First-principles data

r²SCAN predicts that a neutral O interstitial defect in hexagonal BaFe2Al9 in P6/mmm (calculated in a cell of 24 atoms) has a max. displacement of host atoms of 0.259 angstrom.